First-principles data

Calculations on O on N's site next to Zr on Al's site in wurtzite AlN (P63mc) (charge -1, spin 1/2, about Cs symmetry, nucleus: Al with 4 N at 1.87 to 1.89 Å, 2.95 Å from the atom with the most spin, mean of 2 alike) with HSE06 (remark: the isotropic part lacks core polarization) yield an isotropic ²⁷Al hyperfine coupling a of 6.32 MHz and an axial ²⁷Al hyperfine coupling b (A∥ = a + 2b) of 0.99 MHz.
With PBEsol on HSE06 geometries, we obtain for Co_i in corundum (aluminium oxide) (charge +1, spin 1, about S6 symmetry, nucleus: Al with 6 O at 1.84 to 1.97 Å, 3.68 Å from the atom with the most spin, mean of 6 alike) (remark: the isotropic part lacks core polarization) an isotropic ²⁷Al hyperfine coupling a of 3.13 MHz and an axial ²⁷Al hyperfine coupling b (A∥ = a + 2b) of 0.53 MHz.